DFT results

- amorphous InGaZnO$_{4}$, O atom (neighbours Zn at 1.98 Å (which has 4 O), In at 2.09 Å (5 O), In at 2.16 Å (5 O), In at 2.16 Å (5 O)), pristine structure from quench run 1, 1 eV line broadening, absolute energy scale set by the measured peak of ZnO: LAK with a full core hole on r²SCAN geometries (remark: such values missed their lab check; a learned potential made the glass) peak energy of the O K-edge absorption (5th of 5 peaks) 547.4 eV
- amorphous In-Ga-Zn-O (In:Ga:Zn = 4:2:3), O atom (neighbours Ga at 1.88 Å (which has 4 O), In at 2.05 Å (5 O), In at 2.06 Å (5 O); 2.43 Å from the defect) at an O vacancy (charge 0; the missing O was bonded to 3 In and 1 Zn; nearest metals Zn at 1.8 Å, In at 2.1 Å, In at 2.6 Å, In at 2.7 Å and Ga at 3.1 Å), 1 eV line broadening, absolute energy scale set by the measured peak of ZnO: r²SCAN with half a core hole (remark: such values missed their lab check; a learned potential made the glass) peak energy of the O K-edge absorption (5th of 5 peaks) 542.9 eV
- amorphous oxide of In and Ga in the atomic ratio 1:1, O atom (neighbours Ga at 1.81 Å (which has 4 O), Ga at 1.83 Å (4 O), In at 2.19 Å (6 O); 1.63 Å from the defect) at an O vacancy (charge +2; the missing O was bonded to 1 In and 3 Ga; nearest metals In at 2.0 Å, Ga at 2.3 Å, Ga at 2.5 Å, Ga at 2.6 Å and Ga at 2.9 Å), 1 eV line broadening, absolute energy scale set by the measured peak of ZnO: r²SCAN with a full core hole (remark: such values missed their lab check; a learned potential made the glass) peak energy of the O K-edge absorption (5th of 6 peaks) 544.0 eV, peak energy of the O K-edge absorption (6th of 6 peaks) 547.5 eV
- amorphous In-Ga-Zn oxide (In:Ga:Zn = 3:1:2), O atom (neighbours Zn at 1.98 Å (which has 4 O), In at 2.14 Å (6 O), In at 2.23 Å (6 O), In at 2.24 Å (6 O)), defect-free, quenched sample 2, 1 eV broadening, energy scale calibrated to ZnO's measured peak: r²SCAN with half a core hole (remark: such values missed their lab check; a learned potential made the glass) peak energy of the O K-edge absorption (5th of 6 peaks) 540.5 eV, peak energy of the O K-edge absorption (6th of 6 peaks) 545.8 eV
- amorphous In-Ga-Zn oxide (In:Ga:Zn = 5:1:6), O atom (neighbours Zn at 1.97 Å (which has 4 O), Zn at 2.06 Å (5 O), In at 2.09 Å (6 O)), defect-free, quenched sample 3, 1 eV broadening, energy scale calibrated to ZnO's measured peak: r²SCAN with a full core hole (remark: such values missed their lab check; a learned potential made the glass) peak energy of the O K-edge absorption (5th of 5 peaks) 546.2 eV